Computed values

Formula & Symmetry & System & Theory & Remark & Result \\
\hline
Hf$_{3}$O & R$\bar{3}$c, no. 167 & - & r2SCAN & - & magnetic moment 0.0 μB/atom \\
In2VAsSe6 & P2/c & - & r2SCAN+rVV10 & the magnetic order is undecided & largest atomic moment 2.36 μB; magnetisation 0.13 T; size of the spin polarisation at Fermi level 48 % \\
luzonite-type Ga$_{3}$InP$_{4}$ & - & - & r2SCAN & - & magnetic moment 0.0 μB/atom \\
Bi$_{2}$I & Cmcm, no. 63 & - & r2SCAN+rVV10 & - & formation energy -0.2 eV/atom \\
MgTi2O5 & C2/m & - & r2SCAN & - & magnetic moment 0.0 μB/atom \\
GaOTi$_{3}$ & Cmcm, no. 63 & - & r2SCAN & - & magnetic moment 0.0 μB/atom \\
As$_{2}$Ca$_{3}$ & R$\bar{3}$c, no. 167 & - & r2SCAN & - & magnetic moment 0.0 μB/atom \\
InO$_{2}$Rb & I$\bar{4}$2d, no. 122 & - & HSE06 & - & theoretical least direct gap 3.18 eV \\
Al$_{6}$CuFe$_{2}$Pd$_{3}$ & P4/mmm, no. 123 & - & r2SCAN & - & formation energy -0.6 eV/atom \\
double perovskite Ba$_{2}$NbO$_{6}$Y & - & - & DD-r2SCANH with spin-orbit coupling & - & excess of the least direct gap over the band gap by DD-r2SCANH 0.00 eV \\
Sr2Co2N3 & Cmm2 & - & the learned potential PET-OMATPES, at its own relaxed structure and not DFT's & - & volume in a learned potential, at its own relaxed structure 15.80 Å³ per atom; formation energy in a learned potential, at its own relaxed structures -0.397 eV per atom; energy above rivals in a learned potential, at its own relaxed structures 93 meV per atom \\
CuW & P2/m, no. 10 & - & r2SCAN & - & magnetic moment 0.0 μB/atom \\
CuIn$_{12}$La$_{4}$ & Im$\bar{3}$m, no. 229 & - & r2SCAN & - & formation energy -0.5 eV/atom \\
C$_{35}$Os$_{8}$Ta$_{36}$ & P$\bar{3}$, no. 147 & no spin & r2SCAN & - & formation energy -0.6 eV/atom \\
orthorhombic LaYO3 & Pnma & - & r2SCAN & - & density 6.00 g/cm³; cohesive energy 7.08 eV/atom \\
CsBe(SO4)F & P213 & - & HSEsol & - & formation energy -2.3 eV/atom \\